- strained Si(001)-2x1:Cl (+3.0% in-plane, negative for compression), reaction GeH4(g) + Cl* → H* + GeH3Cl(g) (exchange with a surface group; the two bonds swap partners) at a surface Si atom, 2.51 nm² surface cell: r2SCAN+rVV10 (remark: not checked against measurements) adsorption energy before reaction (negative if bound) -0.11 eV, reaction energy (from the separated reactants to the separated products) 0.27 eV, reaction energy (from the separated reactants to the adsorbed products, before desorption) 0.10 eV, desorption energy of the gaseous product 0.17 eV
- α-cristobalite SiO2(101) with 4.9 single silanols per nm², reaction O-Hf(C5H5)(NMe2)2* + H2O → O-Hf(NMe2)2(OH)* + CpH (co-reactant's ligand exchange; following O-H* + HfCp(NMe2)3 → O-Hf(C5H5)(NMe2)2* + HNMe2; the grafted Hf is bonded to one O of the surface), 1.63 nm² cell: rev-vdW-DF2//r2SCAN+rVV10 (remark: not checked against measurements) adsorption energy before reaction (negative if bound) -0.72 eV, reaction energy (from the separated reactants to the separated products) 0.12 eV, reaction energy (from the separated reactants to the separated products, at the best site found) 0.09 eV, reaction energy (from the separated reactants to the adsorbed products, before desorption) -0.34 eV, desorption energy of the gaseous product 0.45 eV